DFT results

Sr₃GeO in Imma by PBEsol (remark: doubtful: differences from other cells or methods may come from unequal k-meshes, smearings or other settings) -> Voigt–Reuss–Hill shear modulus 18.68 GPa, modulus of elasticity (Hill average) 49.80 GPa